Simulation summary

hexagonal CIr7Tc2 (P-6m2, hexagonal) / DFT (r2SCAN) / V/N 13.3 Å^3/atom